Computed values

Sr<sub>2</sub>O(CN<sub>2</sub>) (space group R-3m), O vacancy defect (v<sub>O</sub>); DD-RSH-CAM (remark: further charges may be stable); (1+/2+) CTL above the VBM 2.64 eV; (1+/2+) CTL below the CBM 3.75 eV; (0/1+) CTL above the VBM 4.18 eV; (0/1+) CTL below the CBM 2.21 eV
HZO (space group Pc), complex formed by Si at the Hf position and Ta at the Hf position (Si<sub>Hf</sub>–Ta<sub>Hf</sub>), alloy with ordered site occupancy; DFT-HSE06 (remark: some electrons of Si_Hf–Ta_Hf(-2) may be the host's own); (2-/1-) CTL above the VBM 5.12 eV; (2-/1-) CTL below the CBM 0.47 eV
monoclinic hafnium oxide, complex formed by Zr at the Hf position and F in an interstitial position (Zr<sub>Hf</sub>–F<sub>i</sub>); DFT-r2SCAN (remark: the host may rearrange around Zr_Hf–F_i(0); Zr_Hf–F_i can rearrange into a lower defect); (1-/0) CTL above the VBM 0.60 eV
Cu<sub>2</sub>BeSiTe<sub>4</sub> (space group I-42m), Cu vacancy defect (v<sub>Cu</sub>); DFT-HSE06; (1-/0) CTL above the VBM 0.04 eV; (1-/0) CTL below the CBM 0.78 eV